Simulation summary

r²SCAN run on Hf2Ti3Fe2 (#12) finished: density of states at the Fermi level = 0.99 per eV per atom
r²SCAN run on Y2MgAg6 (C2/m) finished: density of states at the Fermi level = 0.49 per eV per atom